4H-carborundum, Ge substitutional on Si adjacent to interstitial H, 4H polytype, charge 0, spin 1/2, on the quasi-cubic site of Si, about Cs symmetry, nucleus: C with 3 Si at 1.87 to 1.90 Å, 1 Ge at 1.96 Å and 1 H at 2.11 Å, 2.11 Å from the atom with the most spin, mean of 2 alike
functional: r²SCAN on HSE06 geometries
remark: this charge is never the stable one; in a test radical the isotropic part was over 25% off the all-electron value
¹³C Fermi contact term a: 23.9 MHz
dipolar ¹³C hyperfine coupling constant T (A∥ = a_iso + 2T): 3.98 MHz